First-principles data

Calculations on InBiS2 (P21/m) with r2SCAN+SOC yield a theoretical bandgap of 0.00 eV.